First-principles data

amorphous Al₂O₃ surface with an OH density of 7.2 nm⁻², reaction O-H* + MoCl5 → O-MoCl4* + HCl at a full inhibitor layer of pyrrole (bound by pyrrole + OH* → C4H4N* + H2O; 2.7 per nm²), 1.11 nm² surface unit cell, gas-phase pressure of 10 Pa | transition-state theory on HSE06-D3(BJ)//r²SCAN+rVV10 (remark: not checked against measurements; from a constrained structure, not a true saddle; its electronic state is in doubt; one patch of a glass that a learned potential made; the slab has a lower form; the true top may be higher; with estimated vibrations) | Arrhenius activation energy of the surface reaction starting from the adsorbed state at 400 °C: 0.72 eV | log10 of the rate constant from the adsorbed state in s⁻¹ at 400 °C: 7.8 | log10 of the reactive sticking probability at 400 °C: -0.1
wurtzite GaN with La on 8.33% of the cation sites, stress-free, one quasi-random Ga44La4N48 cell, lowest unconstrained path found for polarization reversal in 48 formula units | GGA-PBEsol (remark: not checked against measurements) | ferroelectric switching barrier: 82.8 meV per formula unit
the reaction HCOOH* → CHOH* + O* on Rh(211) precovered with 1.7 hfac per nm², 1.78 nm² cell, hfac: hexafluoroacetylacetonate | optB88-vdW//rev-vdW-DF2 (remark: not checked against measurements; the search may have missed a lower arrangement of the layer) | ΔE of reaction with adsorbates at infinite separation: 0.17 eV
silicon-I, F-As pair (Fᵢ–As(Si)), charge +1, spin 1/2, about Cs symmetry, nucleus: As with 4 Si at 2.39 to 2.42 Å, part of the defect, 2.4 Å from the atom with the most spin | HSE (remark: this charge is never the stable one; probably depends on the cell's size) | C_Q(⁷⁵As): -32.9 MHz | η: 0.57 | integrated spin magnetization in the atom's Voronoi volume: 0.049 electrons | atomic s spin population ρ_s (PAW sphere): 0.020 electrons | PAW-sphere p spin population of the atom: 0.005 electrons | d contribution to the site's PAW-sphere spin magnetisation: 0.004 electrons
gaseous RhI, name: rhodium monoiodide | r²SCAN-D4//ωB97X-D3(BJ) (remark: not checked against measurements) | adiabatic electron affinity EA_ad: 1.67 eV
gaseous (tert-butylimido)tris(ethylmethylamido)tantalum (Ta(NtBu)(NEtMe)3), N atom (bonded to 2 C and Ta; one of 3 alike), single molecule in vacuum | HSE06 ΔSCF on r²SCAN+rVV10 geometries (remark: its lab check passed, but lacked some of these elements) | N 1s core-electron binding energy (CEBE) relative to vacuum after calibration to a single measured line: 403.01 eV | N 1s XPS peak shift in binding energy, referenced to N with 3 bonded H neighbours in NH₃ vapour: -2.51 eV
m-HfO₂ (110) slab in vacuum (P21/c, 10 cation layers), zero adsorbate coverage | r²SCAN+rVV10 (remark: this method missed its lab check) | relative change in interlayer spacing from the bulk value for cation layers 1 and 2 (layer 1 at the surface, mean of the two faces): -16.3 % | relative change in interlayer spacing from the bulk value for cation layers 2 and 3 (layer 1 at the surface, mean of the two faces): 7.0 % | relative change in interlayer spacing from the bulk value for cation layers 3 and 4 (layer 1 at the surface, mean of the two faces): -4.5 % | relative change in interlayer spacing from the bulk value for cation layers 4 and 5 (layer 1 at the surface, mean of the two faces): 1.7 % | relative change in interlayer spacing from the bulk value for cation layers 5 and 6 (layer 1 at the surface, mean of the two faces): -1.8 %
5-layer stack of WS2 in AbA CaC BcB CaC AbA stacking, stacking listed bottom to top, anions in uppercase | rev-vdW-DF2 with spin-orbit coupling (remark: not checked against measurements) | zone-center VBM energy with the top-side vacuum level set to zero: -5.423 eV | wavefunction weight on layer 1 from the bottom at the valence band edge E_v: 8 % | wavefunction weight on layer 2 from the bottom at the valence band edge E_v: 27 % | wavefunction weight on layer 3 from the bottom at the valence band edge E_v: 30 % | wavefunction weight on layer 4 from the bottom at the valence band edge E_v: 27 % | wavefunction weight on layer 5 from the bottom at the valence band edge E_v: 8 %
amorphous 5:1:6 indium-gallium-zinc oxide, O atom (bonded to 4 Zn; 3.72 Å from the defect) at interstitial H (charge +1; as a hydroxyl; nearest metals Zn at 2.5 Å, Zn at 2.6 Å, In at 2.7 Å, In at 3.0 Å and Zn at 3.3 Å) | r²SCAN (remark: such values missed their lab check; a learned potential made the glass; the sign means little, as η is near 1) | ¹⁷O C_Q: -1.52 MHz | quadrupole asymmetry parameter η: 0.97
V_N defect in the interface region of Si₃N₄ on Si(001), 2.1 Å into the amorphous Si3N4 from interface 1, total charge +1, reaction: among the atoms of the N vacancy + H2, a step that breaks Si-Si and H-H and forms Si-H and Si-H | r²SCAN (remark: one path at one site in one model; a more direct path may be much lower; only H's modes are counted; not checked against measurements) | ZPE(TS) − ZPE(initial state), H isotope: 0.005 eV | ZPE correction to the forward barrier (D): 0.003 eV | ΔE_ZPE,rev (H): -0.105 eV | ΔZPE of the reverse barrier with deuterium: -0.074 eV | zero-point energy contribution to ΔE of reaction, with hydrogen: 0.109 eV | change in reaction energy due to zero-point energy, deuterated: 0.077 eV
gaseous ZnMe(OMe), name: methoxo(methyl)zinc | B2GP-PLYP-D3(BJ)//ωB97X-D3(BJ) (remark: not checked against measurements; the ion is at best metastable) | adiabatic electron affinity EA_ad: -0.18 eV | anion vertical detachment energy: 0.62 eV
indium gallium zinc oxide [R3m], In-site Rh (Rh(In)), each chemical potential set to the energy per atom of the pure element | HSE (remark: a hybrid suits this metal reservoir poorly; not checked against measurements) | defect formation enthalpy with the Fermi energy at midgap: 1.87 eV | thermodynamically stable charge state at E_F = E_VBM + E_g/2: 0.00 e | defect formation energy of the +2 charge state for E_F at the valence band edge: 0.59 eV | defect formation energy of the +1 charge state for E_F at the valence band edge: 0.72 eV | defect formation energy of the 0 charge state for E_F at the valence band edge: 1.87 eV
the gas-phase ligand exchange TiI4 + BCl3 → TiClI3 + BCl2I | r²SCAN-D4//ωB97X-D3(BJ) (remark: not checked against measurements) | 298 K enthalpy of the transition structure for elementary step 1 of 2 on the singlet PES relative to infinitely separated reactants: 41.6 kJ mol⁻¹
SiH₄(ad) → SiH₃(ad) + H(ad) on Co/Si-terminated CoSi(100) precovered with 8.5 × 10¹⁴ Cl atoms/cm², supercell area of 1.17 nm² | rev-vdW-DF2 (remark: the surface itself rearranges) | r(Si···H) of the scissile bond in the transition structure: 2.22 angstrom | imaginary frequency of the transition state (magnitude, rigid slab): 513 cm^-1 | transition-state net Bader charge of the adsorbate: 0.04 e | zero-point energy correction to the forward activation energy: -0.02 eV
a-InGaO (In:Ga = 1:5), O atom (neighbours Ga at 1.83 Å (which has 4 O), Ga at 1.90 Å (4 O), In at 2.16 Å (5 O); 2.46 Å from the defect) at an O vacancy (charge +1; the missing O was bonded to 1 In and 2 Ga; nearest metals Ga at 2.1 Å, In at 2.1 Å, Ga at 2.6 Å, Ga at 2.9 Å and Ga at 3.4 Å) | r²SCAN (remark: not checked against measurements; a learned potential made the glass; it may ionize in a larger cell; this form is never the stable one in HSE06) | ¹⁷O a_iso: -147 MHz | principal value of A(¹⁷O) with the smallest magnitude: -138 MHz | principal value of A(¹⁷O) with the second-largest magnitude: -140 MHz | ¹⁷O hyperfine coupling A_zz (largest-magnitude principal value): -163 MHz
gaseous GaH2(NH2)⁻, doublet, anion of: amidodihydridogallium | ωB97X-D3(BJ) (remark: the ion is at best metastable) | r(Ga-H) (center to ligand): 1.618 angstrom | d(Ga–N): 1.940 angstrom | angle between two Ga–H bonds: 114 ° | H–Ga–N angle: 109 °
dissociation of BI⁺ into B and I⁺ in the gas phase | ωB97M-V//ωB97X-D3(BJ) (remark: not checked against measurements) | ΔE of dissociation at 0 K: 4.40 eV
rocksalt titanium nitride [Fm3̄m], vacancy-Ag pair (V(Ti)–Ag(Ti)), most stable configuration on the diffusion path | GGA-PBEsol (remark: a rival form or path lies close; not checked against measurements) | lowest eigenvalue of the elastic dipole tensor (positive for lattice expansion): 3.8 eV | middle principal value of the elastic dipole tensor P_ij (positive = expands the crystal): 6.1 eV | elastic dipole tensor, max. principal value (> 0 for expansion): 9.7 eV
reaction NH* + O* → OH* + N* on Si-terminated tetragonal MoSi₂(112) | r²SCAN+rVV10//rev-vdW-DF2 (remark: the same calculation in rev-vdW-DF2 missed its lab check) | E_TS − E_IS, with the reactants adsorbed separately as the initial state: 0.74 eV
dissociation of adsorbed PO into adsorbed O and P on Al-terminated Al₃Ta(110) | harmonic transition-state theory on r²SCAN+rVV10//rev-vdW-DF2 (remark: the same calculation in rev-vdW-DF2 missed its lab check on barriers; the saddle is mainly another motion than the bond's breaking) | log10(k_1/s⁻¹), forward step, T = 200 °C: 10.6 | log10(k_1/s⁻¹), forward step, T = 300 °C: 11.0 | log10(k_1/s⁻¹), forward step, T = 400 °C: 11.2 | log10 of the reverse rate constant in s⁻¹ at 300 °C, per site at unit coverages: -2.4
reaction Al(MeCp)(CH3)* → Al(CH3)* + (MeCp)* on Al/Sc-terminated Al3Sc(111) | rev-vdW-DF2 (remark: the saddle has no imaginary mode on a rigid slab) | r(Al···C) of the scissile bond in the transition structure: 2.27 angstrom | transition-state net Bader charge of the adsorbate: -0.37 e | zero-point energy correction to the forward activation energy: 0.00 eV
gas-phase abstraction Cu(iPr-amd) + Cl → Cu(CH3CH(CH3)NC(CH3)NC(CH3)CH3) + HCl, iPr-amd: N,N'-diisopropylacetamidinate | PBE0-D3(BJ)//ωB97X-D3(BJ) (remark: the same calculation in ωB97M-V missed its lab check on activation energies; the saddle lies below the separated products) | enthalpy of the doublet transition state relative to the separated reactants at 298 K: -149.5 kJ mol⁻¹
amorphous In-Ga-Zn oxide (In:Ga:Zn = 1:2:1), O atom (bonded to 1 In and 2 Ga; 3.35 Å from the defect) at an O vacancy (charge +2; the missing O was bonded to 3 Ga; nearest metals Ga at 2.5 Å, Ga at 2.7 Å, Ga at 3.3 Å, Zn at 3.3 Å and Zn at 3.4 Å) | r²SCAN (remark: such values missed their lab check; a learned potential made the glass; includes a lasting rearrangement of the glass) | ¹⁷O C_Q: 4.56 MHz | quadrupole asymmetry parameter η: 0.23
hydrogen at an interstitial site near the junction of monoclinic-phase ZrO₂(001) and amorphous SiO₂, site in a-SiO₂ at 6.3 Å from interface no. 1, bound to 1 O in the +1 state and to 1 Si in the -1 state | HISS (remark: one site in one model; its depth differs with its charge; the same calculation in HSE06 missed its lab check) | thermodynamic transition level ε(+1/-1) referenced to the valence band maximum of monoclinic ZrO₂: 4.66 eV
clean Ru(0001) surface, inhibitor layer of hexamethyldisilazane (bound by SiMe3(NHSiMe3) → Si2C6H18N* + ½ H2), surface cell area 1.57 nm² | RPBE//r²SCAN+rVV10 (remark: r2SCAN+rVV10 missed its lab check on layers' densities and losses) | incremental reaction energy per molecule from 0 to 0.6 molecules per nm²: 1.08 eV | incremental reaction energy per molecule from 0.6 to 1.3 molecules per nm²: 0.99 eV | incremental reaction energy per molecule from 1.3 to 1.9 molecules per nm²: 1.48 eV
AbA BcB-stacked WSe₂ bilayer at 0° twist, 1 GPa pressure applied perpendicular to the layers, first letter is the lowest site, anion sites in capitals | rev-vdW-DF2 (remark: not checked against measurements) | VBM energy with the top-side vacuum level set to zero: -5.187 eV | E_C − E_vac,top: -3.918 eV
copper [Fm3̄m], substitutional Ta-Cl pair (both on Cu sites), supercell, N_sites = 108 | PBEsol on rescaled r²SCAN geometries (remark: not checked against measurements; the interaction reaches far, so further shells and periodic images may matter; only an order of magnitude, with no vibrational entropy) | log10 of the equilibrium association constant K = [XY]/([X][Y]) in dilute solution at 100 °C (pair and free-solute concentrations per host atom): 2.9 | log10 of the equilibrium association constant K = [XY]/([X][Y]) in dilute solution at 400 °C (pair and free-solute concentrations per host atom): 2.3
amorphous 3:1:2 indium-gallium-zinc oxide, Ga atom (bonded to 4 O; 2.97 Å from the defect) at interstitial H (charge +1; as a hydroxyl; nearest metals Zn at 2.5 Å, In at 2.7 Å, Ga at 2.8 Å, Ga at 3.0 Å and In at 3.1 Å) | LAK on r²SCAN geometries (remark: such values missed their lab check; a learned potential made the glass; the structure isn't a minimum in HSE06) | ⁷¹Ga C_Q: 13.4 MHz
dissociation of adsorbed AlBr₃ into adsorbed AlBr₂ and Br on W(110) | r²SCAN+rVV10//rev-vdW-DF2 (remark: this method puts whole depositions too far uphill; a pose with a barely broken bond is lower; a bond is so stretched that an adsorbate may be little more than its pieces) | ΔE of reaction with adsorbates at infinite separation: -0.84 eV
amorphous In-Zn oxide (In:Zn = 1:3), O atom (neighbours Zn at 1.99 Å (which has 4 O), In at 2.06 Å (4 O), In at 2.18 Å (5 O), In at 2.44 Å (5 O); 2.7 Å from the defect) at an O vacancy (charge 0; the missing O was bonded to 2 In and 1 Zn; nearest metals Zn at 1.6 Å, In at 1.9 Å, In at 2.3 Å, Zn at 2.7 Å and Zn at 3.1 Å), 1 eV broadening, energy scale calibrated to ZnO's measured peak | r²SCAN with a full core hole (remark: not checked against measurements; a learned potential made the glass; it may ionize in a larger cell) | maximum cross section σ_max of the sole O K-edge absorption peak: 1.09 Mb
polar orthorhombic (Pca21) ZrO2 with Ga on 6.25% of the cation sites and F on 3.12% of the anion sites, stress-free, one quasi-random Zr30Ga2O62F2 cell, lowest unconstrained path found for polarization reversal in 32 formula units | LDA (remark: not checked against measurements; its saddle is one of uniform reversal) | ferroelectric switching barrier: 34.1 meV per formula unit
shorted parallel-plate capacitor made of (0001)-oriented WZ Al₀.₆₇Sc₀.₃₃N and (001)-oriented, iridium-terminated IrAl electrodes, abrupt-interface single-domain slab with 8 cation planes, minority cations forming ordered zigzag chains, film lattice imposed in plane on CsCl-type IrAl | TASK on r²SCAN+rVV10 geometries (remark: not checked against measurements; the electrode is strained by up to 5.7%) | electric field in the film perpendicular to the interfaces (positive in the polarisation direction): -2.9 MV/cm